formula & system & functional & remark & log10 of the rate of crossing the barrier in s⁻¹ (from the gas at 1 Torr, per free site, 25 °C) & log10 of the rate of crossing the barrier in s⁻¹ (from the gas at 1 Torr, per free site, 250 °C) & log10 of the rate of crossing the barrier in s⁻¹ (from the gas at 1 Torr, per free site, 600 °C) & log10 of the rate constant of crossing the barrier in s⁻¹ (from the adsorbed state, 25 °C) & log10 of the rate constant of crossing the barrier in s⁻¹ (from the adsorbed state, 250 °C) & log10 of the rate constant of crossing the barrier in s⁻¹ (from the adsorbed state, 600 °C) \\
\hline
α-quartz SiO2(0001) with 9.7 geminal silanols per nm² & etch step (*O)SiF3 + ClF3(g) → *OClF2 + SiF4(g) (ClF3 breaking the last Si-O back bond; once the site has reacted with 1 HF), 1.44 nm² cell & transition-state theory on HSE06-D3(BJ)//r²SCAN+rVV10 with a ωB97M-V cluster correction & r2SCAN+rVV10 missed its lab check on barriers; a lower path may exist & -20.1 & -11.6 & -7.0 & -13.4 & -3.2 & 2.2 \\